a-In–Ga–Zn–O with cation ratio In:Ga:Zn = 1:3:2, In atom (neighbours O at 2.12, 2.19, 2.26 and 2.39 Å; H at 2.16 Å; nearest metal Ga at 2.95 Å; 2.16 Å from the defect) with the most spin in its sphere at an O vacancy holding one H (charge 0; as H on metal; the missing O was bonded to 1 In, 1 Ga and 1 Zn; nearest metals Zn at 1.9 Å, In at 2.2 Å, Ga at 2.9 Å, Zn at 3.3 Å and Zn at 3.7 Å) by r2SCAN (remark: a learned potential made the glass; this form is never the stable one in HSE06) => integrated s spin density within the atom's PAW sphere 0.088 electrons, p component of the local spin magnetization in the PAW sphere 0.066 electrons, d-projected spin population within the atomic PAW sphere 0.008 electrons
BaIrP [P213], r2SCAN structure by HSE06 + Boltzmann transport with a constant mean free path (remark: not checked against measurements) => transverse orbital magnetoresistance Δρ/ρ at Bλ = 100 T nm (averaged over three axes) 0.75 %, transverse orbital magnetoresistance Δρ/ρ at Bλ = 1000 T nm (averaged over three axes) 39 %, orbital Δρ$_{∥}$/ρ$_{0}$ averaged over three axes at Bℓ = 100 T·nm 0.32 %, orbital Δρ$_{∥}$/ρ$_{0}$ averaged over three axes at Bℓ = 1000 T·nm 10 %
noncentrosymmetric orthorhombic Pca2₁ polymorph of ZrO$_{2}$, stress-free, uniform polarization reversal through the tetragonal structure by RPA@r2SCAN on r2SCAN+rVV10 geometries (remark: not checked against measurements) => ΔE$_{sw}$ (switching barrier) 45.6 meV per formula unit
aqueous conversion of [MoO2(H2PO4)(OH)(H2O)2] (distorted octahedral, singlet, ligand bound by 1 phosphoryl O, protonated at phosphoryl O ×2) to [MoO2(H2PO4)(OH)(H2O)] (trigonal bipyramidal, singlet, ligand bound by 1 phosphoryl O, protonated at phosphoryl O ×2), balanced by liquid water; ligand, in any protonation state: phosphate by r2SCAN-D4/SMD//B3LYP-D4 with no outer waters (remark: not checked against measurements) => standard Gibbs free energy change at 25 °C 4.3 kJ/mol